First-principles data

When RbLiZnS<sub>2</sub> (space group C2/c) is calculated with r2SCAN, the minimum first-shell distance around Zn is 2.355 Å and the longest Zn–neighbour distance in the first coordination sphere is 2.383 Å.

We ran r2SCAN on Mg<sub>2</sub>CdZnSe<sub>4</sub> (space group Cm) and found that its minimum first-shell distance around Zn is 2.471 Å and its longest Zn–neighbour distance in the first coordination sphere is 2.514 Å.